First-principles data

formula & symmetry & system & method & remark & isotropic hyperfine coupling A$_{iso}$ of the ⁷³Ge nucleus [MHz] & uniaxial part (A∥ − A$_{iso}$)/2 of the Ge-73 hyperfine tensor [MHz] \\
\hline
zinc-blende SiGe & F$\bar{4}$3m, No. 216 & N$_{Si}$ defect, an ordered alloy, charge 0, spin 1/2, about Td symmetry, nucleus: Ge with 4 Si at 2.40 to 2.41 Å, 7.05 Å from the atom with the most spin, mean of 12 alike & PBEsol on HSE06 geometries & rough, as it's sensitive to the k-mesh; the isotropic part lacks core polarization & -5.31 & -0.02 \\
rutile GeO2 & P42/mnm & vacancy of Ge, charge -3, spin 1/2, about C1 symmetry, nucleus: Ge with 6 O at 1.76 to 1.98 Å, 4.33 Å from the atom with the most spin & r2SCAN on HSE06 geometries & the isotropic part lacks core polarization & 1.64 & 0.01 \\
diamond-cubic Ge & Fd-3m & vacancy of Ge next to interstitial F, at the measured lattice, charge -2, spin 1/2, about C1 symmetry, nucleus: Ge with 4 Ge at 2.46 to 2.49 Å, 4.26 Å from the atom with the most spin & r2SCAN on HSE06 geometries & probably depends on the cell's size; sensitive to the k-mesh; the isotropic part lacks core polarization & -11.8 & -1.98 \\
beta-Si$_3$N$_4$ & - & nearest-neighbor Ge$_{Si}$–C$_{N}$ pair, charge 0, spin 1/2, on the N site with 3 Si at a mean 1.73 Å, about Cs symmetry, nucleus: Ge with 3 N at 1.82 Å and 1 C at 1.86 Å, part of the defect, 1.86 Å from the atom with the most spin & HSE & the isotropic part lacks core polarization & 21.7 & -0.72 \\